{"compound": "Rb3Zn4As4Br", "space_group": "P4/mmm", "system": "(103) surface", "method": "DFT-PBEsol", "surface energy [J/m²]": 0.4}
{"compound": "ordered Ge0.75Si0.25S2 (001) surface", "space_group": "C2", "method": "r2SCAN+rVV10", "surface energy [J/m²]": 0.1}
{"compound": "Sc2GaSi (001) surface", "space_group": "Amm2", "method": "DFT-r2SCAN", "surface energy [J/m²]": 1.1}
{"compound": "LiHf2Co2CuSn2 (11-20) surface", "space_group": "R3m", "system": "no spin", "method": "DFT-r2SCAN", "surface energy [J/m²]": 1.6}
{"compound": "Sc2Sb3Te (111) surface", "space_group": "P4mm", "method": "DFT-r2SCAN", "surface energy [J/m²]": 0.4}
{"compound": "LiCuSb (110) surface", "space_group": "F-43m", "method": "DFT-r2SCAN", "surface energy [J/m²]": 0.8}
{"compound": "Sm4MgRh (511) surface", "space_group": "F-43m", "method": "DFT-r2SCAN", "surface energy [J/m²]": 1.1}
{"compound": "Ba8In8O19", "space_group": "Cm", "system": "(13-1) surface", "method": "DFT-r2SCAN", "remark": "may be polar", "surface energy [J/m²]": 1.0}